Compound	Symmetry	System	Theory	Remark	Result
the gas-phase reaction InMe2Et → InHMe2 + C2H4	-	-	r2SCAN-D4//PBE0-D3(BJ)	not checked against measurements	298 K reaction enthalpy 102.7 kJ mol⁻¹
Ag at the Σ9 (221)[1-10] symmetric tilt grain boundary in fcc Cu	-	most stable site, one solute atom per 0.77 nm²	r2SCAN	-	shortest Ag–Cu interatomic distance involving the solute 2.44 angstrom; q_Bader of the Ag solute -0.09 e; Ag solute Voronoi volume 13.7 Å^3
zincblende Ge0.5Si0.5	-	point defect Ru_Ge, ordered model, neutral	PBEsol	from a small supercell, whose images affect the defect strongly	shortest Ru–Si distance around Ru (×4) 2.30 angstrom; k_stretch(Ru–Si) for the 4 nearest Si atoms 10.2 eV/Å²
CoAl	Pm-3m	O trapped at a vacancy of Al, O next to 1 Co and 4 Al, one Co atom moved from its own site to a site of Al	PBEsol on rescaled r2SCAN geometries	not checked against measurements; run without spin, though r2SCAN would give the crystal moments; run without spin, though it lies lower with spin	ZPE-uncorrected E_bind(O_i–vacancy) with attraction taken as positive 2.02 eV; energy released when the vacancy captures an interstitial O atom (positive if exothermic, with r²SCAN zero-point correction) 2.01 eV
beta-silicon nitride	-	(Ge_Si–v_N) defect complex, charge -2, spin 1/2, on the N site with 3 Si at a mean 1.74 Å, about Cs symmetry, nucleus: Si with 4 N at 1.72 to 1.75 Å, 5.16 Å from the atom with the most spin, mean of 2 alike	PBEsol on HSE06 geometries	the isotropic part lacks core polarization	²⁹Si isotropic hf coupling (Axx + Ayy + Azz)/3 -5.23 MHz; anisotropic ²⁹Si hyperfine constant b (A∥ = a + 2b) -1.00 MHz
amorphous Al2O3 with 7.2 OH/nm²	-	reaction MoOF4 → MoOF3* + F* at a full inhibitor layer of aniline (bound by aniline + OH* → C6H6N* + H2O; 4.5 per nm²), 1.11 nm² cell	HSE06-D3(BJ)//r2SCAN+rVV10	not checked against measurements; from a constrained structure, not a true saddle; one patch of a glass that a learned potential made; the slab has a lower form; the top may be a constrained point on the way into the layer	apparent barrier (transition state vs. separated reactants) 0.79 eV; ΔE‡ shift of the TS level by the inhibitor (inhibited − uninhibited, best site on each) 1.40 eV
interstitial B at the Σ9 (221)[1-10] symmetric tilt grain boundary in fluorite CoSi2	-	most stable interstitial site, one solute atom per 1.27 nm²	r2SCAN	not checked against measurements	E_seg relative to a bulk CoSi2 interstitial site (negative = bound) -1.44 eV
GaAs	F-43m	C on As's site at the Ga core of the Lomer edge dislocation, Burgers vector 1/2⟨110⟩, line along ⟨110⟩, glide plane (001), core structure: 5/7 ring, one defect per 16.0 Å of line	HSE06 on r2SCAN geometries	not checked against measurements; the crystal between the cell's cores is strongly sheared	most stable charge state at the dislocation core with the Fermi level 47% of the way up the gap -1 e; equilibrium charge state q in the bulk for EF = E_VBM + 47% of Eg -1 e
intermediate of the gas-phase ligand exchange CoCp2 + AlCl3 → CoCpCl + AlCpCl2	-	doublet, with both the old and the new bonds	r2SCAN-D4//ωB97X-D3(BJ)	not checked against measurements	enthalpy change from the free reactants at 298 K -45.4 kJ mol⁻¹
amorphous SiO2 with 4.1 OH per nm²	-	bis(ethylcyclopentadienyl)ruthenium adsorbed on a full inhibitor layer of tris(dimethylamino)(methyl)silane (bound by SiMe(NMe2)3 + H* → SiC5H15N2* + C2H7N; 1.4 per nm²), less one molecule per cell,, 1.45 nm² cell	transition-state theory on HSE06-D3(BJ)//r2SCAN+rVV10	not checked against measurements; one patch of a glass that a learned potential made; the slab has a lower form; with estimated vibrations	Arrhenius E_des for intact molecular desorption at 250 °C 1.13 eV; base-10 logarithm of the rate constant for desorption of the intact molecule in s⁻¹ at 150 °C 4.7; base-10 logarithm of the rate constant for desorption of the intact molecule in s⁻¹ at 250 °C 7.3; base-10 logarithm of the rate constant for desorption of the intact molecule in s⁻¹ at 350 °C 9.1
anatase TiO2 with 2 Sc for Ti and 2 Sb for Ti in 8 formula units	-	lowest arrangement found, stress-free, space group P2221	r2SCAN+rVV10	not checked against measurements	smallest unit-cell parameter 3.846 angstrom; second-longest lattice constant 3.846 angstrom; longest unit-cell edge 9.943 angstrom; formula unit volume Vfu 36.76 Å^3; max. displacement from ideal site 0.13 angstrom
Ga8Rh3Y3	Immm, no. 71	r2SCAN structure, axes a < b < c	LAK	-	average carrier speed at the Fermi level 4.07 ×10⁵ m/s
Y–Ga co-doped polar o-phase Hf0.5Zr0.5O2 (Pca2_1) with Y on 6.25% and Ga on 6.25% of cation sites, compensated by vacancies on 3.12% of O sites	-	stress-free, one quasi-random Hf14Zr14Y2Ga2O62 cell, uniform polarization reversal with the polar and spacer layers swapping roles	r2SCAN	not checked against measurements; the band's highest image may be no saddle	polarization switching barrier 41.7 meV per formula unit
elementary step CH2CO* + O* → CHCO* + OH* on Rh(111)	-	-	harmonic transition-state theory on rev-vdW-DF2	this method missed its lab check on barriers; a lower path, on which other bonds change too, may exist	lg(kf/s⁻¹) at 200 °C, site-normalised, unit coverages 0.5; lg(kf/s⁻¹) at 300 °C, site-normalised, unit coverages 2.8; lg(kf/s⁻¹) at 400 °C, site-normalised, unit coverages 4.5; log10 kb (s⁻¹ per site, unit coverages) at 300 °C 2.6
Zn on Ta's site in amorphous TaC	-	mean over sites	r2SCAN	a learned potential made the glass	q_Bader(Zn) 0.61 e; atoms-in-molecules (AIM) volume of Zn 12.2 Å^3; Zn magnetic moment 0.0 Bohr magnetons; dNN of Zn 2.13 angstrom
the reaction SiBr3N(CH3)2* → N(CH3)2* + SiBr3* on Si-terminated hexagonal MoSi2(10-11)	-	-	RPBE//rev-vdW-DF2	not checked against measurements; the surface itself rearranges	reaction energy relative to isolated adsorbed species, without coadsorbate interactions -0.09 eV
hydroxylated monoclinic ZrO2(-111), with 4.5 bridging OH per nm², carrying the product of O-H* + MoO2Cl2 → O-MoO2Cl* + HCl	-	reaction MoO2Cl* + H2 → MoHOCl(OH)*, 1.33 nm² cell, gas at 10 Pa	transition-state theory on HSE06-D3(BJ)//r2SCAN+rVV10	not checked against measurements; the precursor's own reaction is doubtful; the product can fall back, so it assumes a further step that takes 1 s; with estimated vibrations	log10(r_net / s⁻¹) per site at 150 °C, competing reactions neglected -16.1; log10(r_net / s⁻¹) per site at 250 °C, competing reactions neglected -14.9; log10(r_net / s⁻¹) per site at 350 °C, competing reactions neglected -14.4; log10(r_net / s⁻¹) per site at 450 °C, competing reactions neglected -14.0
gas-phase dissociative electron attachment e⁻ + Rh(acac) → Rh⁻ + acac	-	acac: acetylacetonato	PBE0-D3(BJ)//ωB97X-D3(BJ)	not checked against measurements; a ground state's spin is unsure; an atom's spin-orbit lowering may be too small	thermochemical reaction threshold ΔE(0 K) 2.30 eV
the transition state in the aqueous cleavage of the Ge-H bond of GeH(GeH3)2-H (a cluster model of germanium) by HF with H3O⁺	-	3 further explicit waters, etchant at 1 mol/L, its parts already together, direct path with no adduct; at this point: Ge-F forms, Ge-H breaks and 3 H transfers	ωB97M-V/SMD//B3LYP-D4	-	Wiberg bond index of the Ge–H bond to the leaving group 0.41; intrinsic atomic orbital partial charge on the central germanium atom 0.37 e; IAO atomic charge on the departing H atom -0.14 e; Wiberg bond index of the forming Ge–F bond 0.20
Ge(111), with one H on each top Ge atom, after replacing 7.2 H per nm² by I	-	removal of one surface atom as GeI(g), 1.25 nm² cell	RPBE//r2SCAN+rVV10	not checked against measurements; an upper bound	energy cost of removal at the easiest site found, with any ligands abstracted from the surface 1.88 eV
clean (0001) surface of ruthenium	-	Cl atom (bonded to Hf) of intact adsorbed HfCl4, coverage 0.99 per nm²	RPBE ΔSCF on r2SCAN+rVV10 geometries	not checked against measurements	ΔEB(Cl 2p3/2) relative to Hf-bonded Cl in HfCl4 gas with the surface's pre-adsorption work function added -2.85 eV
clean a-InGaZnO4 slab	-	surface Ga atom (bonded to 4 O, and to Cl of the adsorbate; 2.1 Å below the adsorbate-free surface's top heavy atom) beside intact adsorbed TiCl4, coverage 0.86 per nm²	PBEsol ΔSCF on r2SCAN+rVV10 geometries	its lab check passed, but had no case like this; one small patch, and a learned potential made the glass; its calibration, in a metal, may not carry over	Ga 2p3/2 core-level binding energy (CLBE, from the surface's pre-adsorption vacuum level, aligned to one measured peak) 1123.31 eV
perovskite-phase SrTiO3 with La occupying 4 of the Sr sites and Ga occupying 4 of the Ti sites in 8 formula units	-	one quasi-random cell, stress-free, space group P1, pseudocubic axes a ≤ b ≤ c	LDA	not checked against measurements; omits the quantum motion that keeps real SrTiO3 non-polar; includes local shifts around the defects	average polar shift of Ti in the a direction 0.012 angstrom; mean polar displacement Δ_Ti along b 0.010 angstrom; site-averaged Ti polar displacement δc 0.011 angstrom
monoclinic (P21/c) Hf0.5Zr0.5O2 with Al on 6.25% of the cation sites and compensating vacancies on 1.56% of the O sites	-	clamped to the polar phase's (001) plane at -1% biaxial strain, in its own lowest orientation, one quasi-random Hf15Zr15Al2O63 cell	PBEsol	not checked against measurements	short lattice constant of the pseudocubic cell 4.964 angstrom; second-longest pseudocubic lattice parameter 5.178 angstrom; longest pseudocubic lattice parameter 5.302 angstrom